MVS gives FeSi (Pm-3m) (+3% biaxial strain in the (001) plane) a density of electronic states g(E) within roughly 0.2 eV on either side of the Fermi level of 0.471 states/eV per atom.
DFT-PBEsol predicts that ZrNbMo intermetallic (#156) (remark: without LO-TO splitting) has a highest phonon wavenumber at q = 0 (without LO–TO splitting) of 182 cm^-1.
DD-r2SCANH predicts that MgSnAs₂ (magnesium tin arsenide) (#33) has a theoretical E_g of 1.6 eV.
hybrid DFT (HSE06) predicts that YIrRh2C (P4/mmm) has a theoretical E_g of 0.0 eV.